Calculated properties

crystal & system & functional & remark & shortest Ta–F bond length, q = +3 [angstrom] \\
\hline
α-AlF₃ & tantalum at an interstitial site & r2SCAN meta-GGA & this charge state isn't settled & 2.08 \\